GeSi8C3 (P3m1) by PBEsol => average DOS within approximately ±0.4 eV of the Fermi level 0.218 states/eV per atom
diplatinum silicide (#157), neutral platinum vacancy (V_Pt) (11-fold site), supercell of 27 atoms by PBEsol => average DOS within approximately ±0.4 eV of the Fermi level 0.192 states/eV per atom
epsilon-ZrH2 (I4/mmm), neutral Zr vacancy, 24-atom cell by PBEsol => average DOS within approximately ±0.4 eV of the Fermi level 0.245 states/eV per atom
MgGePb2N4 (I-4) by LDA => average DOS within approximately ±0.4 eV of the Fermi level 0.204 states/eV per atom
Nb₂AlN₃ (#12), sulfur-for-nitrogen substitution (S_N) (next to 3 Al and 3 Nb), 1/18 substitution by PBEsol => average DOS within approximately ±0.4 eV of the Fermi level 0.308 states/eV per atom
CoPtSi₂ (#26) by PBEsol => average DOS within approximately ±0.4 eV of the Fermi level 0.268 states/eV per atom
Janus PtSSe (#156), neutral sulfur-on-selenium antisite defect (S_Se), supercell of 27 atoms by r²SCAN (remark: doubtful) => average DOS within approximately ±0.4 eV of the Fermi level 0.151 states/eV per atom
TiNbN₂ (#141), sulfur-for-nitrogen substitution (S_N), 12.5% S-doped by AM05 => average DOS within approximately ±0.4 eV of the Fermi level 0.439 states/eV per atom